Calculated properties

According to HSE06 hybrid DFT, a neutral Ta-on-Nb antisite (Ta_Nb) (6-fold site) in ordered Ta0.5Nb0.5N in P321 (36 atoms/cell) has a density of states within about 0.4 eV of the Fermi level of 0.085 states/eV per atom.
According to r2SCAN+D3(BJ), MgScCu2 in Fm-3m has a density of states within about 0.4 eV of the Fermi level of 0.582 states/eV per atom.
According to r2SCAN meta-GGA, substitutional vanadium on the Hf site (site 3 of 3) in hafnium titanium carbide (Hf5TiC6) in P-3m1 (substituted fraction x = 1/20) has a density of states within about 0.4 eV of the Fermi level of 0.155 states/eV per atom.
At the HSE06 hybrid DFT level, substitutional Hf on the Zr site (Hf_Zr) (site 2 of 3) in zirconium sulfide (Zr2S3) in R-3 (substituted fraction x = 1/16) shows a density of states within about 0.4 eV of the Fermi level of 0.322 states/eV per atom.
At the r2SCAN+SOC level, intermetallic ScIrGa in Pnma shows a density of states within about 0.4 eV of the Fermi level of 0.499 states/eV per atom.
At the DFT (PBEsol) level, molybdenum phosphide (Mo2P3) in Amm2 shows a density of states within about 0.4 eV of the Fermi level of 0.222 states/eV per atom.
According to r2SCAN meta-GGA, intermetallic AgCu6 in I4/mmm has a density of states within about 0.4 eV of the Fermi level of 0.281 states/eV per atom.
According to DFT (PBEsol), a neutral Co vacancy defect (Vac_Co) in cobalt copper sulfide (Co3Cu3S8) in R-3m (28 atoms/cell) has a density of states within about 0.4 eV of the Fermi level of 0.543 states/eV per atom.
According to r2SCAN+SOC, a neutral Cu vacancy defect (Vac_Cu) in intermetallic CuZnBi in F-43m (24 atoms/cell) has a density of states within about 0.4 eV of the Fermi level of 0.304 states/eV per atom.
According to r2SCAN+SOC, intermetallic Pd3Au2Al in C2/m has a density of states within about 0.4 eV of the Fermi level of 0.285 states/eV per atom.
At the N12 level, substitutional Cd on the Cu site (Cd_Cu) in copper chromium tantalum sulfide (Cu2Cr3TaS8) in P2/m (substituted fraction x = 1/4) (remark: not the ground state) shows a density of states within about 0.4 eV of the Fermi level of 0.185 states/eV per atom, a spin polarisation near the Fermi level of -39.81 %, a net spin moment of the cell of 17 μB and a largest spin moment on one atom of 2.794 μB.
At the AM05 level, a neutral Ir-on-Ga antisite (Ir_Ga) in strontium iridium gallium silicide (Sr2Ir2GaSi) in P4mm (24 atoms/cell) shows a density of states within about 0.4 eV of the Fermi level of 0.459 states/eV per atom.
At the HSE06 hybrid DFT level, neutral O at an interstitial site (O_i) in ordered W0.5Mo0.5 in R3 (32 atoms/cell) shows a density of states within about 0.4 eV of the Fermi level of 0.397 states/eV per atom.
According to DFT (PBEsol), substitutional Cl on the S site (Cl_S) in La8P3NS3 in R-3m (substituted fraction x = 1/6) has a density of states within about 0.4 eV of the Fermi level of 0.611 states/eV per atom.
According to DFT (PBEsol), a neutral Ge vacancy defect (Vac_Ge) in iridium germanide (IrGe2) in Fm-3m (24 atoms/cell) has a density of states within about 0.4 eV of the Fermi level of 0.508 states/eV per atom.
At the HSE06 hybrid DFT level, a neutral Ag vacancy defect (Vac_Ag) (site 2 of 3) in intermetallic Ag5Al3 in C2/m (24 atoms/cell) shows a density of states within about 0.4 eV of the Fermi level of 0.220 states/eV per atom.